First-principles data

Calculations on AgMg on a-HfO₂ with r²SCAN with HSE06 band edges (remark: a learned potential made the glass; doubtful) yield a hole barrier of 4.45 eV.
With r²SCAN with HSE06 band edges, we obtain for Pt₃Al on a-HfO₂ (remark: a learned potential made the glass; doubtful) a hole barrier of 3.11 eV.
Calculations on W3Ti on amorphous HfO2 with r²SCAN with HSE06 band edges (remark: a learned potential made the glass; doubtful) yield a hole barrier of 4.07 eV.
With r²SCAN+rVV10 with HSE06 band edges, we obtain for ML lead iodide contacted by rhodium(111) (remark: this method failed a lab check: a barrier's change between two contacts, against spectra) a hole barrier of 2.41 eV.
With r²SCAN+rVV10 with HSE06 band edges, we obtain for Pnnm PtGe2(010) on I4mm Pb2ZrTiO6(110) [perovskite (100)] (remark: this method failed a lab check: a barrier's change between two metals on one substrate) a hole barrier of 2.89 eV.
With r²SCAN with HSE06 band edges, we obtain for Pt₃Ti on a-ZrO₂ (remark: a learned potential made the glass; doubtful) a hole barrier of 3.25 eV.
Calculations on Ta₃Y on a-HfO₂ with r²SCAN with HSE06 band edges (remark: a learned potential made the glass; doubtful) yield a hole barrier of 4.50 eV.
With r²SCAN+rVV10 with HSE06 band edges, we obtain for a titanium hydride (101) [I4/mmm] contact to Bi₂OS₂(001) [P4/nmm] (remark: this method failed a lab check: a barrier's change between two metals on one substrate) a hole barrier of 1.14 eV.
With r²SCAN with HSE06 band edges, we obtain for W3Ta on amorphous ZrO2 (remark: a learned potential made the glass; doubtful) a hole barrier of 3.96 eV.
Calculations on scandium trialuminide on a-HfO₂ with r²SCAN with HSE06 band edges (remark: a learned potential made the glass; doubtful) yield a hole barrier of 4.42 eV.
Calculations on Au₃Co on a-HfO₂ with r²SCAN with HSE06 band edges (remark: a learned potential made the glass; doubtful) yield a hole barrier of 3.02 eV.
With r²SCAN with HSE06 band edges, we obtain for Zr3Cu on amorphous ZrO2 (remark: a learned potential made the glass; doubtful) a hole barrier of 4.17 eV.